Computed values

- Zn3InGaO6 (space group R3m): DFT-r2SCAN one-dimensional rms displacement of Zn atoms at 0 K 0.042 Å, one-dimensional rms displacement of In atoms at 0 K 0.033 Å, one-dimensional rms displacement of Ga atoms at 0 K 0.036 Å, one-dimensional rms displacement of O atoms at 0 K 0.053 Å
- Ag (space group Fm-3m): DFT-r2SCAN one-dimensional rms displacement of Ag atoms at 0 K 0.041 Å
- Sr2FeCrAsO3 (space group P4/nmm): DFT-r2SCAN one-dimensional rms displacement of Sr atoms at 0 K 0.039 Å, one-dimensional rms displacement of Fe atoms at 0 K 0.043 Å, one-dimensional rms displacement of Cr atoms at 0 K 0.037 Å, one-dimensional rms displacement of As atoms at 0 K 0.040 Å, one-dimensional rms displacement of O atoms at 0 K 0.059 Å
- Rb2PtH6 (space group Fm-3m): DFT-r2SCAN one-dimensional rms displacement of Rb atoms at 0 K 0.055 Å, one-dimensional rms displacement of Pt atoms at 0 K 0.041 Å, one-dimensional rms displacement of H atoms at 0 K 0.148 Å
- Ca2SnO4 (space group Pbam): DFT-r2SCAN one-dimensional rms displacement of Ca atoms at 0 K 0.045 Å, one-dimensional rms displacement of Sn atoms at 0 K 0.030 Å, one-dimensional rms displacement of O atoms at 0 K 0.054 Å
- SrIrP (space group P213): DFT-r2SCAN one-dimensional rms displacement of Sr atoms at 0 K 0.042 Å, one-dimensional rms displacement of Ir atoms at 0 K 0.031 Å, one-dimensional rms displacement of P atoms at 0 K 0.046 Å
- monoclinic Ba$_{2}$GaBiO (space group P2$_{1}$/m, #11): r2SCAN+rVV10 one-dimensional rms displacement of Ba atoms at 0 K 0.041 Å, one-dimensional rms displacement of Ga atoms at 0 K 0.047 Å, one-dimensional rms displacement of Bi atoms at 0 K 0.037 Å, one-dimensional rms displacement of O atoms at 0 K 0.065 Å
- Ac2BiIrO8 (space group P-1): DFT-r2SCAN one-dimensional rms displacement of Bi atoms at 0 K 0.028 Å, one-dimensional rms displacement of Ac atoms at 0 K 0.030 Å, one-dimensional rms displacement of Ir atoms at 0 K 0.027 Å, one-dimensional rms displacement of O atoms at 0 K 0.058 Å
- Ca3CrN3 (space group Cmcm): DFT-r2SCAN one-dimensional rms displacement of Ca atoms at 0 K 0.047 Å, one-dimensional rms displacement of Cr atoms at 0 K 0.038 Å, one-dimensional rms displacement of N atoms at 0 K 0.059 Å
- BaBi6O4(PO4)4 (space group P-1): DFT-r2SCAN one-dimensional rms displacement of Ba atoms at 0 K 0.037 Å, one-dimensional rms displacement of Bi atoms at 0 K 0.034 Å, one-dimensional rms displacement of P atoms at 0 K 0.042 Å, one-dimensional rms displacement of O atoms at 0 K 0.062 Å
- tetragonal CaMnSn (space group P4/nmm, #129): DFT-r2SCAN one-dimensional rms displacement of Ca atoms at 0 K 0.054 Å, one-dimensional rms displacement of Mn atoms at 0 K 0.048 Å, one-dimensional rms displacement of Sn atoms at 0 K 0.039 Å
- triclinic Y$_{4}$MgV$_{3}$O$_{12}$ (space group P$\bar{1}$, #2): r2SCAN+U one-dimensional rms displacement of Y atoms at 0 K 0.036 Å, one-dimensional rms displacement of Mg atoms at 0 K 0.047 Å, one-dimensional rms displacement of V atoms at 0 K 0.036 Å, one-dimensional rms displacement of O atoms at 0 K 0.054 Å